Crystal; Case; Functional; Length of the F–Si bond [Å]; F(adsorbate)-Hf(surface) bond distance [Å]; Perpendicular height above the outermost heavy atom of the adsorbate-free substrate [Å]
hydroxylated m-HfO2(001) at a bridging OH coverage of 7.6 nm⁻²; F atom (bonded to Si, and to Hf of the surface) of intact adsorbed SiF4, coverage 0.95 per nm²; r2SCAN+rVV10; 1.82; 2.16; 0.9